With r2SCAN+rVV10, we obtain for the reaction F* + H* → HF(g) (recombinative desorption) at two top atoms that face each other across a trough (Si-F and Si-H) on otherwise H-terminated Si(110) (1.25 nm² cell) a zero-point vibrational energy (ZPVE) correction to the reaction energy for forming the separated products of -0.04 eV.